First-principles data

Compound, Space group, System, Theory, Result
ZnAl₃, #221, -, AM05, electronic density of states near the Fermi level (within about 0.2 eV) 0.360 states/eV per atom; ⟨vF⟩ 14.50 10⁵ m/s
CsAgF3 perovskite, I4/mcm, -, DFT-PBEsol, electronic density of states near the Fermi level (within about 0.2 eV) 0.218 states/eV per atom
AuAg7InSn, Pm, "+1.6% uniaxial strain along [001], other dimensions held", DFT-r2SCAN, electronic density of states near the Fermi level (within about 0.2 eV) 0.295 states/eV per atom; strain energy Es 1.329 meV atom⁻¹; uniaxial stress (tension positive) 1.377 GPa
AgLi₂, #160, -, DFT-PBE, electronic density of states near the Fermi level (within about 0.2 eV) 0.365 states/eV per atom; ⟨vF⟩ 8.787 10⁵ m/s
Zr₂LiS₄, #12, (100) in-plane biaxial strain of -2.4%, vdW-DF-cx, electronic density of states near the Fermi level (within about 0.2 eV) 0.305 states/eV per atom
NbC, F-43m, -, DFT (LDA), electronic density of states near the Fermi level (within about 0.2 eV) 0.502 states/eV per atom; ⟨vF⟩ 5.328 10⁵ m/s
full-Heusler Fe₂MnSi, -, -, DFT-PBE, electronic density of states near the Fermi level (within about 0.2 eV) 1.001 states/eV per atom; ⟨vF⟩ 1.299 10⁵ m/s; spin polarization around the Fermi energy 98.48 %; largest on-site spin moment 2.418 μ_B
Co₆NbMo, #123, -, DFT-PBEsol, electronic density of states near the Fermi level (within about 0.2 eV) 0.983 states/eV per atom